Simulation summary

r2SCAN+rVV10 predicts that InMe3 adsorbed on amorphous Ta2O5 with 4.7 OH per nm² (0.79 intact molecules per nm²) (remark: partly dissociated, with a bond stretched by over 18%; distant slab atoms move, so it may depend on the cell's size; one small patch, and a learned potential made the glass; the surface is metastable, as it has a lower form) has a deformation energy of the surface of 1.69 eV, a deformation energy of the adsorbate of 2.07 eV, an interaction energy of the deformed adsorbate and surface of -5.06 eV and a nonlocal dispersion term of the adsorption energy of -0.46 eV.
rev-vdW-DF2//r2SCAN+rVV10 gives the reaction AlMe2* → AlMe* + Me* (further dissociation; following AlMe3 → AlMe2* + Me*; the grafted Al is bonded to two O of the surface) on bare anatase TiO₂ (101) slab (1.16 nm² slab cell) (remark: not checked against measurements) an activation barrier of 0.73 eV and a reverse barrier of 0.09 eV.
HSE06 ΔSCF on r2SCAN+rVV10 geometries predicts that a C atom (bonded to 3 H and Al) of intact adsorbed AlMeCl2 on OH/H-terminated Si(100)-(2×1) (one of each per dimer, all OH on the same side of the dimer row) (surface coverage 0.85 nm⁻²) (remark: not checked against measurements; the surface is metastable, as it has a lower form) has a core-level C 1s binding-energy shift (relative to C bonded to 3 H and Al in gaseous AlMeCl2) of -2.14 eV.
RPBE//rev-vdW-DF2 predicts that the reaction SiH3CH3* → SiH2CH3* + H* on Si-terminated C54-TiSi2(111) precovered with 8.8 Si per nm² (1.36 nm² cell) (remark: the reactant is unbound in this method, so this means little) has an activation barrier from the adsorbed reactant of 0.98 eV.
RPBE//rev-vdW-DF2 predicts that the reaction AlCl3* → AlCl2* + Cl* on Al-terminated RuAl(100) precovered with 11.2 CO per nm² (1.07 nm² cell) (remark: the saddle has no imaginary mode on a rigid slab; the layer rearranges into a higher form than its reference, and a lower one may exist; it binds differently on the clean surface; the clean surface's value is doubtful) has an energy of the transition state less that on the clean surface, both relative to the gas of 5.24 eV.
ωB97M-V/C-PCM//B3LYP-D4 gives NH₂O⁻ attack in aqueous solution that breaks the Si–Si bond of SiF₂-Si on a (100)-type edge of a ten-atom silicon cage passivated with hydrogen (with 3 extra explicit water molecules and 1 M etchant, via an associative route) (remark: this method missed its lab check; the change with temperature is unreliable) a log10 of the Eyring rate per bond in s⁻¹ (80 °C, 1 mol/L of etchant) of 6.6.
PBEsol ΔSCF on HSE06 geometries gives an added F atom (bonded to 1 C at 1.48 Å and 1 Al at 2.15 Å with an angle of 112°; 0.4 Å into the amorphous Al2O3 from the interface at the C face (000-1) of 4H-SiC) at a C dangling bond (backed by three Si) with added F (charge 0; 0.4 Å into the 4H-SiC from the interface at the C face (000-1) of 4H-SiC) in a stack of Al₂O₃ on (0001) 4H-SiC (remark: atoms' shifts narrowly missed their lab check; one small model of the interface; includes a wider rearrangement of the stack) a core-level F 1s binding energy (from the valence band maximum of 4H-SiC, calibrated to one measured line) of 685.91 eV.
harmonic transition-state theory on RPBE//rev-vdW-DF2 gives the elementary step HCOOH* → HCOO* + H* on CO-covered Ru(101̄5) with 8.9 preadsorbed CO per nm² (simulation cell of 1.35 nm² in the surface plane) (remark: the search may have missed a lower arrangement of the layer; any barrier to entering the layer is left out) a log10 of the reaction probability per collision from the gas (300 °C, if the layer doesn't block it) of -13.3.
LAK on r2SCAN geometries gives an O atom (bonded to 5 In; 3.00 Å from the defect) at an O vacancy (charge 0; the missing O was bonded to 3 In and 2 Zn; nearest metals In at 1.5 Å, In at 2.3 Å, In at 2.4 Å, Zn at 2.4 Å and Zn at 2.5 Å) in amorphous phase of In-Ga-Zn-O with 4:1:1 cation stoichiometry (remark: such values missed their lab check; a learned potential made the glass) a quadrupole coupling C_Q of ¹⁷O of 0.87 MHz.
ωB97M-V/SMD//B3LYP-D4 gives the aqueous cleavage of the Si-N bond of Si(OPO(OH)2)(OH)2-NHSiH3 (a cluster model of nitride in phosphoric acid) by water (helped by NH3) (3 additional explicit water molecules, 1 M etchant, associative pathway, not the lowest path found) (remark: this method missed its lab check; ωB97M-V's Si-N barriers are far below those from measured etch rates) a Gibbs energy barrier at 25 °C (largest rise from the reactants or any minimum reached first) of 58.8 kJ/mol.
r2SCAN+rVV10 predicts that initially bare Au(100), after adsorbing 3.0 I per nm² (1.34 nm² cell) has a mean Bader charge (added I bonded to 2 Au) of -0.11 e and a mean I-Au bond length (added I bonded to 2 Au) of 2.729 Å.
r2SCAN molecular dynamics gives the recoil ejection of Hf from the surface of initially bare monoclinic HfO2(-111), then modified (O replaced by 2 Cl: 0.8 per nm²) (kick along the outward normal to the Hf atom, which has 5 Hf-O and 2 Hf-Cl bonds to the surface and lies 1.77 Å below the highest atom, 1.31 nm² cell at 0 K, one trajectory after a recoil of 25.53 eV, the departing fragment being the kicked atoms with any ligands that hung on them, less any that have broken away) a magnetic moment within the departing fragment's atomic spheres (at 9.94 fs) of 0.00 μB, a magnetic moment within the departing fragment's atomic spheres (at 21 fs) of 0.00 μB, a magnetic moment within the departing fragment's atomic spheres (at 33.33 fs) of 0.00 μB, a magnetic moment within the departing fragment's atomic spheres (at 44.9 fs) of 0.00 μB, a magnetic moment within the departing fragment's atomic spheres (at 61.12 fs) of 0.00 μB and a magnetic moment within the departing fragment's atomic spheres (at 80.46 fs) of 0.00 μB.
ωB97M-V//r2SCAN+rVV10 predicts that the reaction Y(PMe3)* + 3 F* → Y vacancy + YF3(PMe3)(g) at a top Y atom (originally bonded to 3 O and 3 F) on fluorinated bixbyite Y2O3(111), with 3.1 F per nm² (1.94 nm² cell) (remark: not checked against measurements; a state may be metastable) has a desorption energy of the etch product of 8.56 eV.
DFT (r2SCAN) predicts that a Ga atom (bonded to 4 O at 1.79 to 2.00 Å) in amorphous In-Ga-Zn oxide (In:Ga:Zn = 1:4:1) (defect-free, quenched sample 3) (remark: such values missed their lab check; a learned potential made the glass) has a quadrupole coupling C_Q of ⁷¹Ga of 28.2 MHz and a field-gradient asymmetry η of 0.23.
CCSD(T)//ωB97X-D3(BJ) predicts that the Pt(CH₂CHCH₂)(N(CH₃)₂) + SiH₃CH₂CHCH₂ product channel of the gas-phase Pt(CH₂CHCH₂)₂ + SiH₃N(CH₃)₂ reaction (remark: not checked against measurements) has a reaction enthalpy at 298 K of 86.2 kJ/mol.
HSE06 ΔSCF on r2SCAN geometries predicts that a Ga atom (with a share of the trapped electrons; neighbours O at 1.86, 1.91 and 1.93 Å; nearest metal Ga at 2.43 Å; 2.82 Å from the defect) at an O vacancy holding one H (charge -1; as H on metal; the missing O was bonded to 1 Ga and 3 Zn; nearest metals Zn at 1.9 Å, Zn at 2.0 Å, Ga at 2.1 Å, Zn at 2.7 Å and Ga at 2.8 Å) in amorphous phase of In-Ga-Zn-O with 1:3:6 cation stoichiometry (remark: not checked against measurements; a learned potential made the glass; metals trap two of the electrons, and in HSE06 such forms are almost never as stable as charge +1; without the cell's charged background, about 0.2 eV higher per unit of positive charge) has a core-level Ga 2p binding-energy shift (relative to its element's mean in the defect-free film) of -0.27 eV.